Calculated properties

Crystal & Symmetry & Theory & Result \\
\hline
In6Ga7 & R-3m & r2SCAN meta-GGA & L* 97; a* 0.00; CIELAB b* 0.00; CIELAB chroma C* 0.00 \\
NbBr$_{4}$ & C2/m & r2SCAN+rVV10 & C$_{44}$ 7.5 GPa; C$_{55}$ 5.2 GPa; C$_{66}$ 8.0 GPa; C$_{15}$ -3.0 GPa; C$_{25}$ 0.8 GPa; C$_{35}$ 0.2 GPa \\
NaBS$_{2}$O$_{8}$ & P2/c & HSE06 hybrid DFT & theoretical E$_{g}$ (direct) 8.24 eV; theoretical band gap including spin-orbit coupling 8.24 eV \\
Ca2GaNbO6 & P21/c & r2SCAN meta-GGA & hole effective mass at 14° from the normal to the bc plane 4.2 m_e; b-axis hole mass m$_{h}$,b 4.3 m_e; hole effective mass at 14 degrees from the crystallographic c direction 4.6 m_e \\
La$_{2}$SiO$_{4}$(CN$_{2}$) & P$\bar{1}$ & r2SCAN meta-GGA & modulus of rigidity 41.0 GPa; modulus of elasticity in tension 107 GPa; Poisson's ratio 0.31; mass density 4.83 g cm⁻³; bulk modulus of elasticity 80.3 GPa; Ranganathan–Ostoja-Starzewski anisotropy index 2.1 \\
BaAu2F12 & P-43m & r2SCAN meta-GGA & m*$_{DOS}$ (electrons) 5.7 m_e; electron effective density of states (Nc) at 300 K 3.4e+20 cm⁻³; energy offset of the second conduction band from the first 0.00 eV; hole density-of-states effective mass 37 m_e; effective density of states at the valence band edge at 300 K 5.5e+21 cm⁻³; energy offset between the first and second valence bands 0.00 eV \\
Rb3PuO4 & P2/c & r2SCAN+U & E_above_hull 0.0 meV/atom; mass density 5.88 g cm⁻³ \\
KPbCo$_{2}$Br$_{8}$ & R$\bar{3}$ & r2SCAN meta-GGA & mean Co spin magnetic moment including the spin polarization it induces 3.5 μB \\
TiVCrMn & P4mm & r2SCAN meta-GGA & real dielectric function ε$_{1}$(633 nm) 7.2; imaginary permittivity ε″ at 633 nm 16 \\
Sc$_{5}$Zn$_{2}$Sb & I4/mcm & r2SCAN meta-GGA & abs(C$_{Q}$) for Sb 65.2 MHz; Sb NQR frequency ν$_{NQR}$ (highest line) 19.6 MHz \\
Ag$_{3}$Se$_{2}$ & C2/m & HSE06 hybrid DFT & theoretical E$_{gap}$ 0.0 eV \\
CaTeO$_{3}$ & P2$_{1}$ & r2SCAN meta-GGA & ∂E$_{g}$/∂p -269 meV/GPa; theoretical ∂E$_{g}$/∂(ln V) 6.75 eV; theoretical dE_g^dir/d ln V 6.71 eV; bulk modulus of elasticity 25.1 GPa \\